Computed values

Mo2Re2S3Te5 (Pm, no. 6) was studied in r2SCAN+D3(BJ), where its density equals 7.857 g/cm³, its mean distance to the nearest neighbour equals 2.518 Å, its lattice constant a equals 5.964 Å, its lattice constant b equals 3.308 Å, its lattice constant c equals 13.91 Å and its β of the conventional cell equals 91.00 °.
NbLuO2 (R-3m, no. 166) was studied in PBEsol, where its density equals 10.84 g/cm³, its mean distance to the nearest neighbour equals 2.238 Å, its lattice constant a equals 3.225 Å, its lattice constant c equals 15.29 Å and its mean distance from the Lu site to its 6 nearest neighbours equals 2.218 Å.
Within PBE+D3(BJ), 2H-tantalum disulphide is found to have a density of 7.167 g/cm³, a mean distance to the nearest neighbour of 2.467 Å, a lattice constant a of 3.301 Å, a lattice constant c of 12.04 Å and a mean distance from the S site to its 3 nearest neighbours of 2.467 Å. Experiment gives TaS2 (P63/mmc) a density of 6.86 g/cm³ (hexagonal) and a = 3.315 Å (2H).
Within r2SCAN, PdSnS2 (Imma, no. 74) is found to have a density of 5.484 g/cm³, a mean distance to the nearest neighbour of 2.429 Å, a lattice constant a of 6.346 Å, a lattice constant b of 11.36 Å, a lattice constant c of 4.858 Å and a mean distance from the Sn site to its 4 nearest neighbours of 2.727 Å.
1T-nickel ditelluride (P-3m1, no. 164) was studied in PBEsol, where its density equals 7.975 g/cm³, its mean distance to the nearest neighbour equals 2.564 Å, its lattice constant a equals 3.831 Å, its lattice constant c equals 5.142 Å and its mean distance from the Ni site to its 6 nearest neighbours equals 2.564 Å. In experiments on it, the density is 7.575 g/cm³ (melonite, X-ray density) and a = 3.869, c = 5.308 Å (melonite, cadmium iodide type).
InYN2 (C2/m, no. 12) (C2/m-type ordering) was studied in PBEsol, where its density equals 7.125 g/cm³, its mean distance to the nearest neighbour equals 2.346 Å, its lattice constant a equals 17.45 Å, its lattice constant b equals 3.378 Å, its lattice constant c equals 5.801 Å and its β of the conventional cell equals 108.6 °.
Zr2HfSr3O9 (P4/mmm, no. 123) was studied in PBE, where its density equals 5.891 g/cm³, its mean distance to the nearest neighbour equals 2.249 Å, its lattice constant a equals 4.162 Å, its lattice constant c equals 12.49 Å and its mean distance from the Sr site to its 12 nearest neighbours equals 2.944 Å.
Within PBEsol, InBiH6 (Fm-3m, no. 225) is found to have a density of 4.288 g/cm³, a mean distance to the nearest neighbour of 1.946 Å, a lattice constant a of 7.994 Å and a mean distance from the In site to its 6 nearest neighbours of 1.928 Å.